compound	symmetry	system	functional	remark	result
Ba2LaO3	Immm	-	DFT-PBEsol	-	density of states within about 0.2 eV of the Fermi energy 0.263 states/eV per atom
Rh7Ni2(10-10) slab	P-31m	slab thickness = 7.9 Å	DFT-PBEsol	-	density of states within about 0.2 eV of the Fermi energy 1.782 states/eV per atom; spin polarization ratio near the Fermi energy -4.06 %; maximum spin magnetic moment on a single atom 0.458 μ_B
discandium carbide(10-10) slab	P-3m1	slab thickness = 5.7 Å	DFT-PBEsol	-	density of states within about 0.2 eV of the Fermi energy 1.284 states/eV per atom
MnCu2Zn6	C2/m	-	DFT-PBEsol	not the ground state	density of states within about 0.2 eV of the Fermi energy 0.427 states/eV per atom; spin polarization ratio near the Fermi energy -34.31 %; Hill shear modulus 33.77 GPa; E_Hill 92.28 GPa; maximum spin magnetic moment on a single atom 3.149 μ_B; VRH Poisson's ratio 0.366